HSE06+SOC predicts that holes in Ba3Te2O9 (space group P6_3/mmc) has a Seebeck coefficient at 600 K (doping 1e+18 per cm³) of 756 μV/K, a Seebeck coefficient at 600 K (doping 1e+19 per cm³) of 558 μV/K, a Seebeck coefficient at 600 K (doping 1e+20 per cm³) of 361 μV/K and a Seebeck coefficient at 600 K (doping 1e+21 per cm³) of 173 μV/K.

r²SCAN+SOC predicts that electrons in Cd(BH4)2 (space group P42nm) has a Seebeck coefficient at 600 K (doping 1e+18 per cm³) of -482 μV/K, a Seebeck coefficient at 600 K (doping 1e+19 per cm³) of -288 μV/K and a Seebeck coefficient at 600 K (doping 1e+20 per cm³) of -130 μV/K.

HSE06+SOC gives conduction electrons in SrGe6N8 (space group Imm2) a Seebeck coefficient at 600 K (doping 1e+18 per cm³) of -643 μV/K, a Seebeck coefficient at 600 K (doping 1e+19 per cm³) of -445 μV/K, a Seebeck coefficient at 600 K (doping 1e+20 per cm³) of -252 μV/K and a Seebeck coefficient at 600 K (doping 1e+21 per cm³) of -99 μV/K.

HSE06+SOC gives conduction electrons in Ca2GeSiN4 (space group I-4) a Seebeck coefficient at 600 K (doping 1e+18 per cm³) of -452 μV/K, a Seebeck coefficient at 600 K (doping 1e+19 per cm³) of -259 μV/K, a Seebeck coefficient at 600 K (doping 1e+20 per cm³) of -112 μV/K and a Seebeck coefficient at 600 K (doping 1e+21 per cm³) of -106 μV/K.

r²SCAN+SOC predicts that holes in Na3AlAs2 (space group Ibam) has a Seebeck coefficient at 600 K (doping 1e+18 per cm³) of 743 μV/K, a Seebeck coefficient at 600 K (doping 1e+19 per cm³) of 545 μV/K, a Seebeck coefficient at 600 K (doping 1e+20 per cm³) of 347 μV/K and a Seebeck coefficient at 600 K (doping 1e+21 per cm³) of 152 μV/K.

r²SCAN+SOC predicts that electrons in AlPS4 (space group I222) has a Seebeck coefficient at 600 K (doping 1e+18 per cm³) of -606 μV/K, a Seebeck coefficient at 600 K (doping 1e+19 per cm³) of -408 μV/K, a Seebeck coefficient at 600 K (doping 1e+20 per cm³) of -217 μV/K and a Seebeck coefficient at 600 K (doping 1e+21 per cm³) of -77 μV/K.

HSE06+SOC predicts that electrons in CaAg2PdF6 (space group C2/m) (remark: The electrons are so heavy that they may hop rather than move in bands, which the calculation assumes) has a Seebeck coefficient at 600 K (doping 1e+18 per cm³) of -829 μV/K, a Seebeck coefficient at 600 K (doping 1e+19 per cm³) of -631 μV/K, a Seebeck coefficient at 600 K (doping 1e+20 per cm³) of -432 μV/K and a Seebeck coefficient at 600 K (doping 1e+21 per cm³) of -229 μV/K.

r²SCAN+SOC predicts that conduction electrons in InTa(PO4)2 (space group C2/m) has a Seebeck coefficient at 600 K (doping 1e+18 per cm³) of -708 μV/K, a Seebeck coefficient at 600 K (doping 1e+19 per cm³) of -510 μV/K, a Seebeck coefficient at 600 K (doping 1e+20 per cm³) of -314 μV/K and a Seebeck coefficient at 600 K (doping 1e+21 per cm³) of -129 μV/K.

HSE06+SOC predicts that conduction electrons in Zr(AsO4)F (space group C2/m) has a Seebeck coefficient at 600 K (doping 1e+18 per cm³) of -790 μV/K, a Seebeck coefficient at 600 K (doping 1e+19 per cm³) of -591 μV/K, a Seebeck coefficient at 600 K (doping 1e+20 per cm³) of -394 μV/K and a Seebeck coefficient at 600 K (doping 1e+21 per cm³) of -203 μV/K.

HSE06+SOC predicts that holes in Ge4SeS3 (space group P-1) has a Seebeck coefficient at 600 K (doping 1e+18 per cm³) of 640 μV/K, a Seebeck coefficient at 600 K (doping 1e+19 per cm³) of 443 μV/K, a Seebeck coefficient at 600 K (doping 1e+20 per cm³) of 256 μV/K and a Seebeck coefficient at 600 K (doping 1e+21 per cm³) of 109 μV/K.

HSE06+SOC predicts that holes in BaLaAuTeSe2 (space group Cmcm) has a Seebeck coefficient at 600 K (doping 1e+18 per cm³) of 562 μV/K, a Seebeck coefficient at 600 K (doping 1e+19 per cm³) of 365 μV/K, a Seebeck coefficient at 600 K (doping 1e+20 per cm³) of 180 μV/K and a Seebeck coefficient at 600 K (doping 1e+21 per cm³) of 54 μV/K.

HSE06+SOC predicts that conduction electrons in KZn(CO3)F (space group P-6c2) has a Seebeck coefficient at 600 K (doping 1e+18 per cm³) of -515 μV/K, a Seebeck coefficient at 600 K (doping 1e+19 per cm³) of -318 μV/K and a Seebeck coefficient at 600 K (doping 1e+20 per cm³) of -140 μV/K.

r²SCAN+SOC predicts that electrons in La2Zr2O7 (space group C2/m) has a Seebeck coefficient at 600 K (doping 1e+18 per cm³) of -506 μV/K, a Seebeck coefficient at 600 K (doping 1e+19 per cm³) of -310 μV/K and a Seebeck coefficient at 600 K (doping 1e+20 per cm³) of -133 μV/K.

r²SCAN+SOC predicts that conduction electrons in BaCaTa2O7 (space group Immm) has a Seebeck coefficient at 600 K (doping 1e+18 per cm³) of -588 μV/K, a Seebeck coefficient at 600 K (doping 1e+19 per cm³) of -390 μV/K, a Seebeck coefficient at 600 K (doping 1e+20 per cm³) of -200 μV/K and a Seebeck coefficient at 600 K (doping 1e+21 per cm³) of -47 μV/K.

r²SCAN+SOC predicts that holes in NaLa(SO4)2 (space group P-1) (remark: The holes are so heavy that they may hop rather than move in bands, which the calculation assumes) has a Seebeck coefficient at 600 K (doping 1e+18 per cm³) of 771 μV/K, a Seebeck coefficient at 600 K (doping 1e+19 per cm³) of 573 μV/K, a Seebeck coefficient at 600 K (doping 1e+20 per cm³) of 374 μV/K and a Seebeck coefficient at 600 K (doping 1e+21 per cm³) of 172 μV/K.

r²SCAN+SOC gives holes in Ga2SeS2 (space group Imm2) (remark: The undoped crystal's own electrons and holes change the coefficient by 10 μV/K or more up to 10¹⁸ per cm³ at 900 K, and the second set's often at heavier doping and lower temperature too. Those values hang on the gap, and on giving electrons and holes the same relaxation time. r2SCAN usually makes a gap too narrow. HSE06 gives these bands a gap of 1.66 eV) a Seebeck coefficient at 600 K (doping 1e+18 per cm³) of 652 μV/K, a Seebeck coefficient at 600 K (doping 1e+19 per cm³) of 454 μV/K, a Seebeck coefficient at 600 K (doping 1e+20 per cm³) of 261 μV/K and a Seebeck coefficient at 600 K (doping 1e+21 per cm³) of 98 μV/K.

r²SCAN+SOC predicts that holes in CdCrO4 (space group Cmcm) has a Seebeck coefficient at 600 K (doping 1e+18 per cm³) of 680 μV/K, a Seebeck coefficient at 600 K (doping 1e+19 per cm³) of 482 μV/K, a Seebeck coefficient at 600 K (doping 1e+20 per cm³) of 293 μV/K and a Seebeck coefficient at 600 K (doping 1e+21 per cm³) of 152 μV/K.

r²SCAN+SOC gives holes in Y2ZnSe4 spinel (remark: The undoped crystal's own electrons and holes change the coefficient by 10 μV/K or more up to 10¹⁸ per cm³ at 600 K and up to 10¹⁹ at 900 K, and the second set's often at heavier doping and lower temperature too. Those values, of which some even have their sign reversed, hang on the gap, and on giving electrons and holes the same relaxation time. r2SCAN usually makes a gap too narrow. HSE06 gives these bands a gap of 0.91 eV) a Seebeck coefficient at 600 K (doping 1e+18 per cm³) of 469 μV/K, a Seebeck coefficient at 600 K (doping 1e+19 per cm³) of 395 μV/K, a Seebeck coefficient at 600 K (doping 1e+20 per cm³) of 208 μV/K and a Seebeck coefficient at 600 K (doping 1e+21 per cm³) of 74 μV/K.

r²SCAN+SOC gives electrons in Li2Sn(OH)6·2H2O (space group P21/c) a Seebeck coefficient at 600 K (doping 1e+18 per cm³) of -499 μV/K, a Seebeck coefficient at 600 K (doping 1e+19 per cm³) of -304 μV/K and a Seebeck coefficient at 600 K (doping 1e+20 per cm³) of -130 μV/K.

r²SCAN+SOC gives electrons in CaP (space group P-62m) (remark: The undoped crystal's own electrons and holes change the coefficient by 10 μV/K or more up to 10¹⁸ per cm³ at 600 K and up to 10¹⁹ at 900 K, and the second set's often at heavier doping and lower temperature too. Those values hang on the gap, and on giving electrons and holes the same relaxation time. r2SCAN usually makes a gap too narrow. HSE06 gives these bands a gap of 0.97 eV) a Seebeck coefficient at 600 K (doping 1e+18 per cm³) of -574 μV/K, a Seebeck coefficient at 600 K (doping 1e+19 per cm³) of -411 μV/K, a Seebeck coefficient at 600 K (doping 1e+20 per cm³) of -229 μV/K and a Seebeck coefficient at 600 K (doping 1e+21 per cm³) of -107 μV/K.

HSE06+SOC predicts that holes in Y2Hf2O5Se2 (space group I4/mmm) has a Seebeck coefficient at 600 K (doping 1e+18 per cm³) of 529 μV/K, a Seebeck coefficient at 600 K (doping 1e+19 per cm³) of 330 μV/K, a Seebeck coefficient at 600 K (doping 1e+20 per cm³) of 139 μV/K and a Seebeck coefficient at 600 K (doping 1e+21 per cm³) of 43 μV/K.

HSE06+SOC predicts that holes in Cu2ZnGeSe2S2 (space group Pmn2_1) has a Seebeck coefficient at 600 K (doping 1e+18 per cm³) of 568 μV/K, a Seebeck coefficient at 600 K (doping 1e+19 per cm³) of 373 μV/K, a Seebeck coefficient at 600 K (doping 1e+20 per cm³) of 196 μV/K and a Seebeck coefficient at 600 K (doping 1e+21 per cm³) of 93 μV/K.

r²SCAN+SOC gives conduction electrons in alpha-Sn2P2O7 a Seebeck coefficient at 600 K (doping 1e+18 per cm³) of -636 μV/K, a Seebeck coefficient at 600 K (doping 1e+19 per cm³) of -438 μV/K, a Seebeck coefficient at 600 K (doping 1e+20 per cm³) of -247 μV/K and a Seebeck coefficient at 600 K (doping 1e+21 per cm³) of -90 μV/K.

HSE06+SOC predicts that electrons in LiGaW2O8 (space group P2/c) has a Seebeck coefficient at 600 K (doping 1e+18 per cm³) of -771 μV/K, a Seebeck coefficient at 600 K (doping 1e+19 per cm³) of -573 μV/K, a Seebeck coefficient at 600 K (doping 1e+20 per cm³) of -375 μV/K and a Seebeck coefficient at 600 K (doping 1e+21 per cm³) of -180 μV/K.